{"compound": "hexagonal BaMgTeSe", "space_group": "P63mc", "method": "HSE", "calculated bandgap [eV]": 3.0}
{"compound": "rhombohedral Zn2Sn2AsP3", "space_group": "R3m", "method": "HSE", "calculated bandgap [eV]": 0.5}
{"compound": "orthorhombic HfCo2B2", "space_group": "Fddd", "method": "r²SCAN", "calculated bandgap [eV]": 0.0}
{"compound": "monoclinic Mg4N2S", "space_group": "P2/m", "method": "HSE", "calculated bandgap [eV]": 0.3}
{"compound": "monoclinic AlSi2P5", "space_group": "Cc", "method": "HSE", "calculated bandgap [eV]": 0.0}
{"compound": "monoclinic NaNiMn2O6", "space_group": "Cm", "method": "GGA-PBE", "calculated bandgap [eV]": 0.2}
{"compound": "trigonal RbAu3Se2", "space_group": "P-3m1", "method": "HSEsol", "calculated bandgap [eV]": 2.1}
{"compound": "tetragonal RbInSe2 (rubidium indium selenide)", "space_group": "I4/mcm", "method": "HSEsol", "calculated bandgap [eV]": 2.7}
{"compound": "trigonal BiCmCl6", "space_group": "P-3", "method": "HSE", "calculated bandgap [eV]": 4.7}
{"compound": "cubic Cr6SiS", "space_group": "Pm-3", "method": "GGA-PBE", "calculated bandgap [eV]": 0.0}
{"compound": "triclinic LiBaAs3P4", "space_group": "P-1", "method": "HSE", "calculated bandgap [eV]": 2.0}
{"compound": "TlSbTeSe", "space_group": "P21/m", "method": "HSE", "calculated bandgap [eV]": 0.7}